1. bulk ZnO (P63mc) in which bismuth occupies 6.25% of the zinc positions (impurity density 2.6×10²¹ cm⁻³), periodic neutral impurities, r2SCAN lattice of the undoped host, spin-orbit coupling neglected: r2SCAN (remark: not checked against measurements) shift on doping of the lowest level into which the conduction band edge splits -1.848 eV, spectral weight of the lowest level into which the conduction band edge splits 29 %, shift on doping of the second-lowest level into which the conduction band edge splits 0.650 eV, spectral weight of the second-lowest level into which the conduction band edge splits 59 %
2. orthorhombic RhSi [Pnma], Co-on-Rh substitution (Co(Rh)), chemical potentials bounded by the elemental phases or spontaneous vacancy formation, competing compounds not considered: RPBE on r²SCAN geometries (remark: not checked against measurements) solution energy (Rh-rich, Co from bulk Co) 0.83 eV, solution energy (Si-rich, Co from bulk Co) -0.75 eV
3. a-In–Ga–Zn–O with cation ratio In:Ga:Zn = 1:4:1, O atom (neighbours Ga at 1.91 Å (which has 5 O), In at 2.06 Å (5 O), In at 2.15 Å (5 O); 3.54 Å from the defect) at an O vacancy (charge 0; the missing O was bonded to 1 In, 2 Ga and 1 Zn; nearest metals Ga at 1.5 Å, Zn at 1.8 Å, In at 2.3 Å, Ga at 2.8 Å and Zn at 3.1 Å): r²SCAN ΔSCF (remark: not checked against measurements; a learned potential made the glass) core-level O 1s binding-energy shift (relative to its element's mean in the defect-free film) -1.23 eV
4. the reaction Ni(CH2CHCH2)2* → Ni(CH2CHCH2)(CH2CHCH)* + H* on Ni/Si-terminated NiSi(111) precovered with 2.6 Si per nm², 1.16 nm² cell: RPBE//rev-vdW-DF2 (remark: the barrier may be too low, as DFT didn't follow the whole path; it binds differently on the clean surface) energy of the transition state less that on the clean surface, both relative to the gas 1.42 eV